First-principles data

Crystal	System	Functional	Remark	Lower bound on the base-10 logarithm of the uptake rate on W(110) relative to Si3N4 at 250 °C	Lower bound on the base-10 logarithm of the uptake rate on W(110) relative to Si3N4 at 350 °C	Upper limit of log10 of the uptake rate on W(110) over that on Si3N4 at 250 °C	Upper limit of log10 of the uptake rate on W(110) over that on Si3N4 at 350 °C
bare W(110) vs. amorphous Si3N4 (4.3 nm⁻² NH2, 4.3 nm⁻² NH)	initial uptake of HfCl4 after the inhibitor 2,2,6,6-tetramethyl-3,5-heptanedione (enol) (100 Pa; a full layer wherever it stays), gas-phase precursor at a pressure of 10 Pa	transition-state theory on optB88-vdW//r2SCAN+rVV10 (no better than guessing on published processes)	r2SCAN+rVV10 missed its lab check on sticking probabilities; first steps on ideal surfaces, not a film's selectivity; one patch of a glass that a learned potential made; the limits are for a further step that takes 1 s or no time; the slab has a lower form; this approach missed its lab check on selectivity; uptake on Si3N4 may be too high; uptake on W(110) is rough	19.0	14.1	20.1	17.1